Calculated properties

amorphous Si₃N₄ bearing 4.3 NH₂ groups and 4.3 NH groups per square nanometer, F atom (bonded to W; one of 5 alike) of intact adsorbed WF6, adsorbate coverage of 0.86 per nm² / r2SCAN+rVV10 (remark: one small patch, and a learned potential made the glass; the surface is metastable, as it has a lower form; partly dissociated, with a bond stretched by over 18%) / internuclear distance of the fluorine-tungsten bond 1.87 angstrom / height relative to the topmost heavy atom of the surface before adsorption 2.2 angstrom
hydroxylated α-Al₂O₃(0001) with 15.3 bridging OH/nm², after substitution of 5.1 OH/nm² by Cl, 1.37 nm^2 surface supercell / r2SCAN+rVV10 (remark: a rebuilt layer, which a real surface needn't reach) / vacuum-level shift ΔE_vac from the unmodified surface, with the slab-interior potential as reference 2.63 eV